DFT results

Task: estimate the DFT (r2SCAN) result for an In atom (bonded to 6 O; 3.81 Å from the defect) at interstitial H (charge +1; as a hydroxyl; nearest metals Zn at 2.4 Å, In at 2.6 Å, Ga at 2.7 Å, In at 3.1 Å and In at 3.1 Å) in amorphous In-Ga-Zn oxide (In:Ga:Zn = 3:1:1) (remark: not checked against measurements; a learned potential made the glass; without the cell's charged background, about 0.2 eV higher per unit of positive charge; with the core hole its sign may differ).
Answer: initial-state In 1s binding energy relative to the average for indium in the defect-free film -0.33 eV and initial-state In 1s core-level binding energy shift relative to the same atom in the defect-free structure 0.02 eV

Q: What does HISS give for an O vacancy with added N near the interface of SiO2 on Si0.5Ge0.5(001) strained to Si (0.3 Å into the Si0.5Ge0.5 from interface 1) (remark: one site in one model; shallow levels aren't counted)?
A: The q(EF = E_VBM), Si0.5Ge0.5 is 0.00 e and the lowest-energy charge state with the Fermi level at the Si0.5Ge0.5 CBM is -1 e.

Task: estimate the r²SCAN+rVV10 result for the short-circuited MoN(0001)/Pca2_1-HfO2(001)/MoN(0001) heterostructure with each electrode terminated by its N plane (8 cation planes thick, NiAs-type MoN strained to fit the film, abrupt single-domain model, polarization counted from cubic fluorite, polarity named as it started, at the interface that the polarization points away from) (remark: not checked against measurements; the electrode is strained by up to 5.7%; the film didn't stay uniform, so its phase and any polarization are only the starting ones; an electrode reconstructed; the film reconstructed here).
Answer: number of contacts per unit area between film O and electrode Mo atoms 7.6 per nm², smallest interatomic separation between film-side O and electrode-side Mo 1.89 Å, mean separation of film O and electrode Mo atoms in contact across the interface 1.99 Å, number of contacts per unit area between film Hf and electrode Mo atoms 7.6 per nm², smallest interatomic separation between film-side Hf and electrode-side Mo 3.13 Å and mean separation of film Hf and electrode Mo atoms in contact across the interface 3.50 Å

Q: What does r²SCAN+rVV10 give for a rutile cell of 12 TiO2 formula units in which 2 Zn and 4 Ta occupy Ti sites (lowest arrangement found, stress-free, space group Cmm2, the ideal rutile cell's axes a ≤ b) (remark: this method missed its lab check; undoped rutile TiO2 comes out much too soft)?
A: The frequency of the soft mode polarized along a is 165 cm-1, the soft TO mode frequency for E ∥ b is 165 cm-1, the frequency of the soft mode polarized along c is 129 cm-1, the proportion of the ionic dielectric response along a arising from the soft phonon is 0.50, the soft-mode fraction of the ionic dielectric tensor component ε_ion,bb is 0.50 and the relative contribution of the soft mode to the lattice dielectric constant along c is 0.16.

Task: estimate the LAK result for Re3Ge7 (Cmcm) (r2SCAN structure, axes a < b < c).
Answer: average Fermi velocity 2.87 ×10⁵ m/s

Q: What does ωB97M-V//ωB97X-D3(BJ) give for the gas-phase dissociation HfF(NMe2)2⁻ → HfF(NMe2) + NMe2⁻ (remark: not checked against measurements)?
A: The 0 K dissociation energy is 3.62 eV.

Task: estimate the LAK with a full core hole on r²SCAN geometries result for an O atom (neighbours Zn at 1.87 Å (which has 4 O), In at 2.03 Å (5 O), In at 2.14 Å (6 O); 2.9 Å from the defect) at an O vacancy (charge +2; the missing O was bonded to 2 In and 1 Ga; nearest metals In at 2.2 Å, Ga at 2.5 Å, Zn at 3.2 Å, Zn at 3.3 Å and In at 3.3 Å) in a-InGaZnO (In:Ga:Zn = 5:1:6) (remark: such values missed their lab check; a learned potential made the glass; includes a lasting rearrangement of the glass).
Answer: shift in the O K-edge absorption threshold with respect to the same atom without the defect -0.46 eV and O K-edge XANES centroid shift (same atom, with defect minus without) 0.12 eV

Task: estimate the HSE06+D3(BJ) result for an O dangling bond (backed by two Al) with F in place of the O near the interface of amorphous Al2O3 on monolayer MoS2 (2.0 Å into the amorphous Al2O3 from interface 2) (remark: one site in one model; not checked against measurements).
Answer: passivation reaction energy (negative if exothermic) exchanging atoms with F2 molecules and O2 molecules (Fermi level at mid-gap of monolayer MoS2) -2.84 eV

Task: estimate the DFT (r2SCAN) result for the (10-11)[1-210] symmetric tilt grain boundary of hcp Ti.
Answer: minimum Ti–Ti separation 2.71 Å

Task: estimate the ωB97M-V//ωB97X-D3(BJ) result for the gas-phase unimolecular decomposition of the HfCl3(O2CH) cation to HfCl2(O2CH) + Cl⁺ (remark: not checked against measurements).
Answer: 0 K dissociation energy 7.56 eV

Q: What does r²SCAN+rVV10 give for tetragonal (P42/nmc) Hf0.5Zr0.5O2 with Mg on 6.25% of the cation sites and compensating vacancies on 3.12% of the O sites (clamped to the polar phase's (001) plane at +2% biaxial strain, in its own lowest orientation, one quasi-random Hf15Zr15Mg2O62 cell) (remark: the tetragonal cell is distorted, and is tetragonal only on average)?
A: The ρ is 7.670 g cm⁻³ and the effective polar phonon frequency is 218 cm-1.

Task: estimate the r²SCAN-D4/SMD//B3LYP-D4 result for H3PO4-mediated Si–O bond scission in the SiO2 model cluster SiF3-OSi(OSiH3)3 in water (3 further explicit waters, etchant at 1 mol/L, associative path) (remark: this method missed its lab check).
Answer: ΔG‡ at 25 °C (maximum rise in G from the reactants or any prior minimum) 43.0 kJ mol⁻¹ and log10 of the Eyring rate constant per bond (s⁻¹) at 25 °C and 1 M etchant 5.3

Task: estimate the RPBE on rescaled r²SCAN geometries result for a free-standing 0.8 nm thick (0001) film of MoP (P-6m2) (5 atomic layers, both faces Mo-terminated, with 5.5 Cl atoms/nm² adsorbed in an ordered layer on the top face, 300 K, current along [1-100]) (remark: not checked against measurements; the adsorbed atoms are so close that they probably repel and overlap; for the clean film: functionals differ widely on its moments).
Answer: ballistic conductance relative to the clean film along the same crystal direction 0.724

Task: estimate the transition-state theory on r²SCAN-D4//PBE0-D3(BJ) result for the gas-phase reaction TiCp2Me2 + HF → TiCp2MeF + CH4 (remark: not checked against measurements; the barrier from the reactants' complex may be much higher).
Answer: log10 of the effective first-order rate constant in s⁻¹ for 100 Pa of coreactant at 200 °C 1.0, log10 of the effective first-order rate constant in s⁻¹ for 100 Pa of coreactant at 300 °C 1.3 and log10 of the effective first-order rate constant in s⁻¹ for 100 Pa of coreactant at 400 °C 1.5

Q: What does rev-vdW-DF2 give for the reaction CCHC(C)CHO* → CCHC(C)CO* + H* on Ru(10-11) (remark: not checked against measurements)?
A: The surface reaction energy ΔE, each adsorbate in its own cell is 0.07 eV.

Task: estimate the rev-vdW-DF2 result for the surface reaction RhH(PF3)2(a) → RhH(PF3)(a) + PF3(a) on Si-terminated MnP-structured RhSi(011) (axes b < a < c).
Answer: dTS(Rh-P), breaking bond 2.48 Å, magnitude of the TS imaginary frequency with the slab atoms held fixed 96 cm-1, net Bader charge on the adsorbate in the activated complex -0.97 e and ZPE(TS) − ZPE(reactant state) -0.05 eV

Task: estimate the transition-state theory on r²SCAN+rVV10 result for the reaction O-H* + MoCl5 → O-MoCl4* + HCl at a full inhibitor layer of 2,2,6,6-tetramethyl-3,5-heptanedione (enol) (bound by Hthd + OH* → C11H19O2* + H2O; 1.4 per nm²) on amorphous SiO2 surface with an OH density of 4.1 nm⁻² (1.45 nm² cell, gas at 10 Pa) (remark: not checked against measurements; one patch of a glass that a learned potential made; the reference layer relaxed to a lower form; the slab has a lower form; with estimated vibrations).
Answer: log10 of net reaction events per site per second at 250 °C, disregarding competing reactions -5.3, log10 of net reaction events per site per second at 400 °C, disregarding competing reactions -4.5 and log10 of net reaction events per site per second at 550 °C, disregarding competing reactions -3.9

Q: What does rev-vdW-DF2 give for HCOOH* → COOH* + H* on Rh(111) precovered with 9.9 CO/nm² (1.01 nm² cell)?
A: The dTS(C-H), breaking bond is 1.27 Å, the magnitude of the TS imaginary frequency with the slab atoms held fixed is 208 cm-1, the net Bader charge on the adsorbate in the activated complex is -0.05 e and the ZPE(TS) − ZPE(reactant state) is -0.15 eV.

Task: estimate the LAK on r²SCAN geometries result for a Ga atom (neighbours O at 1.87, 1.93, 1.96, 1.96 and 2.19 Å; nearest metal Ga at 2.96 Å; 4.47 Å from the defect) at an O vacancy holding two H (charge +1; as one H on metal and a hydroxyl; the missing O was bonded to 3 Ga; nearest metals Ga at 1.9 Å, Ga at 1.9 Å, Ga at 2.5 Å, Ga at 3.3 Å and Ga at 3.5 Å) in amorphous Ga2O3 (remark: a learned potential made the glass; this form is never the stable one in HSE06).
Answer: s contribution to the local spin moment in the PAW sphere 0.004 electrons, spin-up minus spin-down p occupancy of the atom's PAW sphere 0.001 electrons and local d spin magnetization in the PAW sphere 0.001 electrons

Q: What does PBEsol on rescaled r²SCAN geometries give for a self-supporting film (orientation (111), thickness 0.62 nm) of Cu (Fm-3m) (3 atomic layers, with 9 F atoms/nm² adsorbed in an ordered layer on the top face, 300 K, current along [10-1]) (remark: not checked against measurements)?
A: The Sharvin conductance per unit width is 6.29 G₀/nm, the conductance per unit cross-section in the ballistic limit is 0.789 ×10¹⁵ S/m², the conductance per unit cross section relative to bulk in the ballistic limit is 0.667, the σ/σ_bulk (same constant τ) is 0.449 and the ballistic conductance relative to the clean film along the same crystal direction is 0.599.

Q: What does PBE0-D3(BJ) give for gaseous Ru(cod)(CO)3 (cod: 1,5-cyclooctadiene)?
A: The electric dipole moment is 3.55 D, the highest occupied molecular orbital eigenvalue, ε_HOMO is -6.11 eV, the theoretical frontier orbital energy gap is 5.32 eV, the zero point energy is 548.0 kJ mol⁻¹, the S°_298 is 512 J/(mol K) and the harmonic wavenumber of the strongest infrared band is 2069 cm-1.

Q: What does DFT (PBEsol) give for interstitial H in a stack of monoclinic HfO2(010) between Mo(110) electrodes with 5.6 more O per nm² (1.6 Å from the electrode's outer plane at interface 1, 9.4×10¹³ per cm²) (remark: one site in one model; only its sign was checked against measurements)?
A: The change in electron barrier height, ΔΦB,n (positive = higher EWF) is 0.12 eV.

Task: estimate the hybrid DFT (HSE06) result for a Rh_i center in beta-Si3N4 (in its lowest form at each charge) (remark: the supercell may bias an open shell's anisotropy; not checked against measurements).
Answer: ε(0/-1) − E_VBM at ΔV/V = -1.5% (hydrostatic) 3.857 eV, ε(0/-1) − E_VBM at ΔV/V = +1.5% (hydrostatic) 3.881 eV, ε(0/-1) − E_VBM at -2% biaxial (001) strain 3.646 eV, ε(0/-1) − E_VBM at +2% biaxial (001) strain 4.045 eV and Fermi level above EV at which the stable charge state changes between 0 and -1, for the lowest-energy defect orientation at +1% strain under uniaxial stress along [100] 3.913 eV

Q: What does PBE0-D3(BJ)//ωB97X-D3(BJ) give for the splitting of a free AuCl(PH3) molecule into neutral Au(PH3) and Cl fragments (remark: not checked against measurements)?
A: The ΔE_diss(0 K) is 4.43 eV.